Calculated properties

Calculations on monoclinic Hf2CoGe2 (space group C2/m) with r²SCAN yield an average atomic basin volume of hafnium from Bader analysis of 14.5 Å³, an average atomic basin volume of cobalt from Bader analysis of 14.4 Å³ and an average atomic basin volume of germanium from Bader analysis of 19.0 Å³.
Calculations on tetragonal La5GaSn2 (space group I4/mcm) with r²SCAN yield an average atomic basin volume of lanthanum from Bader analysis of 28.1 Å³, an average atomic basin volume of gallium from Bader analysis of 32.1 Å³ and an average atomic basin volume of tin from Bader analysis of 44.0 Å³.